Calculated properties

Compound, Space group, Case, Functional, Remark, Result
4H-SiC, P63mc, "F on C's site next to Sc on Si's site, 4H polytype, charge +2, on the C site with 4 Si at 1.88 to 1.90 Å and the Si site with 4 C at 1.88 to 1.89 Å, atom: F with 3 Si at 1.87 to 2.35 Å and 1 Sc at 2.09 Å, part of the defect", HSE06 ΔSCF on r²SCAN geometries, "such values missed their lab check, which had only other elements", core-level F 1s binding-energy shift (relative to F on C's site at charge +1) 1.11 eV
α-cristobalite SiO2(101) with 4.9 single silanols per nm², -, "band of the antisymmetric Hf-O stretch of OH bonded to Hf (one mode per cell) at the reacting site before the step Hf-O-H* + Ti(OMe)4 → Hf-O-Ti(OMe)3* + MeOH (earlier: HfCl4 binds at O-H and loses Cl as HCl, then H2O replaces the grafted group's Cl with OH, releasing HCl (three times)), 1.6 nm² cell", r²SCAN+rVV10, -, mean length of the stretching bonds 2.026 Å; Cartesian force constant between the bond's two atoms (along the bond) 14.5 eV/Å²
"rearranged form of fluorinated β-Ga2O3(010), with terminal F and bridging F", -, "recoil ejection of GaF from the surface, kick along the outward normal to the group GaF as a whole with ligands that it shared with its neighbours, which has 2 Ga-O, 3 Ga-F and 1 F-Ga bonds to the surface and whose Ga lies 1.57 Å below the highest atom, 1.37 nm² cell at 0 K", DFT-r2SCAN, on a coarse k-mesh that may miss the band edges, theoretical band gap of the slab (before the kick) 3.38 eV
"hydroxylated wurtzite ZnO(10-10) with 3.0 terminal OH, 3.0 bridging OH and 3.0 H2O per nm²", -, "F atom (in F5W; bonded to W) of the adsorbed product of the step O-H* + WF6 → O-WF5* + HF, adsorption density 0.75 nm⁻²", PBEsol ΔSCF on r²SCAN+rVV10 geometries, "not checked against measurements; the product may have lower forms; less sure, as electrons probably drifted into a level that the hole pulls down", core-level F 1s binding-energy shift (relative to F bonded to W in gaseous WF6) -3.63 eV
reaction of adsorbed cyclo[CCH2CHCHCCH2CHCH] with adsorbed O to adsorbed cyclo[CCH2CHCHCCHCHCH] and OH on Rh(100), -, -, harmonic transition-state theory on RPBE//rev-vdW-DF2, "a lower path, on which other bonds change too, may exist", "log10 of the forward rate constant in s⁻¹ (200 °C, per site at unit coverages) 2.6; log10 of the forward rate constant in s⁻¹ (300 °C, per site at unit coverages) 4.4; log10 of the forward rate constant in s⁻¹ (400 °C, per site at unit coverages) 5.7; log10 of the backward rate constant in s⁻¹ (300 °C, per site at unit coverages) 2.7"
the aqueous reaction H3PO4 + Mo(O)2(OH)(NHMo(O)2(OH)) → P(O)(OH)2(OMo(O)2(OH)) + Mo(O)2(OH)(NH2), -, "undissociated molecules at 1 mol/L in pure water, no explicit solvent", DLPNO-CCSD(T)/CBS//B3LYP-D4 plus ωB97M-V/SMD solvation, checked against only a few measurements, Gibbs energy of reaction at 25 °C -65.5 kJ/mol
β-Ga2O3 (C2/m) with Bi on 8.33% of the Ga sites (3.2×10²¹ cm⁻³), -, "periodic array of neutral dopants, site beside 6 O, at the undoped r2SCAN lattice, no spin-orbit coupling", LAK on r²SCAN geometries, not checked against measurements, "band velocity relative to the undoped band's (corrected for the array's band folding, conduction band, at the level that one electron per dopant would reach) 0.86; spectral weight kept by the unfolded band (conduction band, at the level that one electron per dopant would reach) 68 %; share of the band on Bi (conduction band, at the level that one electron per dopant would reach) 7.8 %; share of the band on the replaced atom before doping (conduction band, at the level that one electron per dopant would reach) 4.0 %"
a-InGaZnO (In:Ga:Zn = 4:2:3), -, "H atom (neighbours Ga at 1.59 Å (which has 3 O); nearest O at 2.50 and 2.60 Å) at an O vacancy with one H 3.5 Å away (charge 0; as H on metal; the missing O was bonded to 1 In, 1 Ga and 2 Zn; the metals nearest to the vacant site are In at 1.7 Å, In at 2.2 Å, In at 2.3 Å, Zn at 2.9 Å and Ga at 3.4 Å)", LAK on r²SCAN geometries, a learned potential made the glass; this form is never the stable one in HSE06, net s spin on the atom (in its PAW sphere) 0.001 electrons